Computed values

compound; symmetry; method; result
PdCuTi4; P4/mmm; GGA-PBE; "density ρ 5.441 g/cc; mean nearest-neighbour distance 2.603 Å; cell length a 4.397 Å; c 5.707 Å; average of the 10 shortest interatomic distances from the Ti site 2.863 Å"
PbSi5Ge6; Cm; SevenNet-l3i5 (machine-learned potential); "arithmetic mean of the Voigt and Reuss shear moduli 30.68 GPa; polycrystalline Young's modulus (Hill) 79.45 GPa; ν_VRH 0.295; polycrystalline P-wave velocity 4.776 km s⁻¹; transverse wave speed cT in a polycrystalline solid 2.576 km s⁻¹; ΘD (elastic) 299.1 K"